According to transition-state theory on optB88-vdW//r2SCAN+rVV10 (no better than guessing on published processes), the initial uptake of RuO4 after the inhibitor hexafluoroacetylacetone (enol) (100 Pa; a layer with a one-molecule gap in each cell wherever it stays) on bare Ru(0001) versus methylated amorphous SiO2 (a model of SiOCH), with 2.8 Si-CH3 and 1.4 OH per nm² (precursor gas at 10 Pa) (remark: r2SCAN+rVV10 missed its lab check on sticking probabilities; first steps on ideal surfaces, not a film's selectivity; one patch of a glass that a learned potential made; the slab may have a lower form; this approach missed its lab check on selectivity; uptake on Ru(0001) may be too high; uptake on SiOCH may be too low) has a log10 of the uptake selectivity for Ru(0001) over SiOCH (ratio of rates) at 150 °C of 12.0, a log10 of the uptake selectivity for Ru(0001) over SiOCH (ratio of rates) at 250 °C of 10.5 and a log10 of the uptake selectivity for Ru(0001) over SiOCH (ratio of rates) at 350 °C of 9.5.